DFT results

* orthorhombic Ba₂La₂O₅ in Pnma: r2SCAN K/μ 2.58, longitudinal sound velocity vL 4.26 km/s, vt 2.15 km/s, mean sound velocity vm 2.41 km/s, TD 261 K, κ_min 0.63 W/(m·K)
* hexagonal Ba₃HfIr₂O₉ in P6₃/mmc: r2SCAN K/μ 2.06, longitudinal sound velocity vL 5.35 km/s, vt 2.91 km/s, mean sound velocity vm 3.24 km/s, TD 402 K, κ_min 1.1 W/(m·K)
* orthorhombic ZrNb in Pmmn: r2SCAN (remark: metallic, and in good metals electrons carry most of the heat) K/μ 3.70, longitudinal sound velocity vL 4.64 km/s, vt 2.07 km/s, mean sound velocity vm 2.33 km/s, TD 253 K, κ_min 0.65 W/(m·K); vs experiment: Nb0.5Zr0.5 (alloy, bcc, Im-3m): Debye temperature 238 K (calorimetric)
* tetragonal Zr₄GaGe₇ in I4̄m2: r2SCAN (remark: metallic, and in good metals electrons carry most of the heat) K/μ 1.43, longitudinal sound velocity vL 5.62 km/s, vt 3.39 km/s, mean sound velocity vm 3.74 km/s, TD 424 K, κ_min 1.0 W/(m·K)